OSTh in P4/nmm; r2SCAN with spin–orbit coupling; relaxation-time-normalized electrical conductivity of the undoped crystal parallel to the a axis at 900 K 0.0010 ×10¹⁸ per Ω m s; intrinsic c-axis conductivity normalised by the relaxation time τ at 900 K 0.00057 ×10¹⁸ per Ω m s